{"formula": "Y(C2O4)(H2O)7⁺ (aq)", "case": "tricapped trigonal prismatic, singlet, ligand bound by 2 carboxyl O; ligand, in any protonation state: oxalate", "xc": "ωB97M-V/SMD//B3LYP-D4 with no outer waters", "intrinsic atomic orbital charge on Y [e]": 1.41, "intrinsic atomic orbital charge on the oxalate ligand [e]": -1.51, "mean intrinsic atomic orbital charge per water ligand [e]": 0.16, "intrinsic atomic orbital charge on the most positive H [e]": 0.430}
{"formula": "aqueous [YF4(H2O)3]⁻", "case": "distorted capped trigonal prismatic, singlet", "xc": "ωB97M-V/SMD//B3LYP-D4 with no outer waters", "intrinsic atomic orbital charge on Y [e]": 1.44, "mean intrinsic atomic orbital charge per F ligand [e]": -0.68, "mean intrinsic atomic orbital charge per water ligand [e]": 0.10, "intrinsic atomic orbital charge on the most positive H [e]": 0.429}
{"formula": "aqueous [Y(OH)(H2O)7]²⁺", "case": "dodecahedral, singlet", "xc": "ωB97M-V/SMD//B3LYP-D4 with no outer waters", "intrinsic atomic orbital charge on Y [e]": 1.43, "mean intrinsic atomic orbital charge per water ligand [e]": 0.17, "intrinsic atomic orbital charge on the hydroxide ligand [e]": -0.58, "intrinsic atomic orbital charge on the most positive H [e]": 0.433}